With ωB97M-V/SMD//B3LYP-D4, we obtain for the aqueous oxidation of the Si-Si bond of SiF-Si across the dimer of a nine-atom cage cut from Si(100) and capped with H (a cluster model of silicon) by HO2⁻ (3 further explicit waters, etchant at 1 mol/L, multistep oxidation) (remark: this method missed its lab check; no saddle was found, so a constrained structure stands in for it) an electronic energy of the Si–O bond-forming first transition state with respect to the separated reactants of -27.2 kJ mol⁻¹.